Calculated properties

formula	case	theory	remark	result
thermal Rh ALD on a Rh(211) surface with MeCpRh(CHD) as precursor and H2O as co-reactant	doses: 10 Pa for 2 s then 100 Pa for 10 s, with 5 s purges, chd: 1,3-cyclohexadiene	a mean-field microkinetic model on optB88-vdW//rev-vdW-DF2 (worse than guessing on published processes)	this model missed its lab check; every site acts as a step edge in the model; the precursor already loosens a ligand as it lands; the model has no sink for the precursor's carbon, so any that stays limits growth; unlimited, CVD-like growth from an endless supply of gas, with solid C favoured; not yet steady	net Rh GPC at 100 °C 790 atoms/nm²; net Rh GPC at 200 °C 3.3 atoms/nm²
thermal ALD of RhSi on Si-terminated MnP-type RhSi(011) (b < a < c) using CpRh(C2H4)2 followed by SiH4	doses: 10 Pa for 2 s then 100 Pa for 10 s, with 5 s purges	a mean-field microkinetic model on rev-vdW-DF2 (worse than guessing on published processes)	this model missed its lab check; the model has no sink for the precursor's carbon, so any that stays limits growth; no growth of RhSi; that may be false, as this functional puts deposition too far uphill	net Rh GPC at 100 °C 0.00 atoms/nm²; net Si GPC at 100 °C 0.00 atoms/nm²